Simulation summary

CuCdHgAs2O8 [P1] by r2SCAN meta-GGA (remark: doubtful: the cell and its end members may not have kept one structure) => E_mix (ref. CuCd2As2O8 and CuHg2As2O8, both P-1) 7.176 meV atom⁻¹